Calculated properties

Calculations on InGaNSb (#8) with vdW-DF-cx yield a density of states within about 0.2 eV of the Fermi energy of 0.239 states/eV per atom.
With DFT-LDA, we obtain for In2AlAs3 (P3m1) a computed electronic band gap of 0.21 eV.
With GFN1-xTB (tight binding), we obtain for In5AlP6 (#115) (uniaxially strained by -2.4% along [001]) a volume per atom of 25.4 Å^3/atom.
Calculations on YGaN2 (#156) (with the lattice vectors of InGaN2) with HSEsol yield a computed minimum direct band gap of 2.750 eV.